Computed values

H/Si(001)-(2×1), band of the Ge-H stretch of GeH2 bonded to two Si (the lower in wavenumber of 2 such; one mode per cell) at the reacting site before the step H* + H* → H2(g) (with both atoms from the first of two neighbouring top atoms that aren't dimerised (SiH-H and GeH-H); each site atom also has an outer H), A_cell = 2.4 nm² | PBEsol | harm. freq. 2003 cm⁻¹